{"formula": "perovskite CaNbO3", "case": "(001) facet", "xc": "DFT (PBEsol)", "work function [eV]": 3.08}
{"formula": "fluorite-type YH2", "case": "(110) facet", "xc": "r2SCAN meta-GGA", "work function [eV]": 2.08}
{"formula": "monoclinic Nd3Pt8Ga3", "sg": "No. 12", "case": "(100) facet", "xc": "r2SCAN meta-GGA", "work function [eV]": 3.36}
{"formula": "monoclinic Ta2BeSi", "sg": "No. 11", "case": "(11-2) facet", "xc": "r2SCAN meta-GGA", "work function [eV]": 4.68}
{"formula": "hexagonal Mg9Si5", "sg": "No. 176", "case": "(11-20) facet", "xc": "r2SCAN meta-GGA", "work function [eV]": 2.71}
{"formula": "tetragonal V4Zn", "sg": "No. 139", "case": "(105) facet", "xc": "r2SCAN meta-GGA", "work function [eV]": 4.50}
{"formula": "monoclinic V6O13", "sg": "No. 12", "case": "(001) facet", "xc": "r2SCAN meta-GGA", "work function [eV]": 5.24}
{"formula": "CaPt2B", "sg": "P6222", "case": "(10-11) surface", "xc": "r2SCAN meta-GGA", "work function [eV]": 3.00}
{"formula": "Ca8Y", "sg": "I4/mmm", "case": "(110) surface", "xc": "r2SCAN meta-GGA", "work function [eV]": 2.69}
{"formula": "Y5AlSe4", "sg": "I4/m", "case": "(001) surface", "xc": "r2SCAN meta-GGA", "work function [eV]": 2.99}
{"formula": "monoclinic Pd5P", "sg": "No. 12", "case": "(001) facet", "xc": "r2SCAN meta-GGA", "work function [eV]": 4.67}
{"formula": "Y3Cu2Ga", "sg": "P-3m1", "case": "(01-14) surface", "xc": "r2SCAN meta-GGA", "work function [eV]": 3.47}
{"formula": "orthorhombic LaPt2Si", "sg": "No. 63", "case": "(110) facet", "xc": "r2SCAN meta-GGA", "work function [eV]": 2.89}
{"formula": "orthorhombic TiPtSi", "sg": "No. 62", "case": "(101) facet", "xc": "r2SCAN meta-GGA", "work function [eV]": 4.15}
{"formula": "hexagonal La2RhSi3", "sg": "No. 191", "case": "(20-21) facet", "xc": "r2SCAN meta-GGA", "work function [eV]": 3.47}
{"formula": "orthorhombic YAu3Ga2", "sg": "No. 62", "case": "(210) facet", "xc": "r2SCAN meta-GGA", "work function [eV]": 4.45}
{"formula": "monoclinic Ca5Ni3", "sg": "No. 12", "case": "(20-1) facet, spin-unpolarized", "xc": "r2SCAN meta-GGA", "work function [eV]": 2.51}
{"formula": "tetragonal HfTiRu2", "sg": "No. 123", "case": "(212) facet", "xc": "r2SCAN meta-GGA", "work function [eV]": 3.57}
{"formula": "RbCu2S3", "sg": "C2/m", "case": "(110) surface", "xc": "r2SCAN meta-GGA", "work function [eV]": 4.43}
{"formula": "tetragonal Fe3Co", "sg": "No. 123", "case": "(212) facet", "xc": "r2SCAN meta-GGA", "work function [eV]": 4.16}
{"formula": "tetragonal MnNi2", "sg": "No. 141", "case": "(100) facet", "xc": "r2SCAN meta-GGA", "work function [eV]": 4.36}
{"formula": "TiCu2P", "sg": "I41/amd", "case": "(110) surface", "xc": "r2SCAN meta-GGA", "work function [eV]": 4.43}
{"formula": "tetragonal ZrMnPt6", "sg": "No. 123", "case": "(112) facet", "xc": "r2SCAN meta-GGA", "work function [eV]": 5.05}
{"formula": "orthorhombic Ta4NbRe3", "sg": "No. 47", "case": "(112) facet", "xc": "r2SCAN meta-GGA", "work function [eV]": 4.69}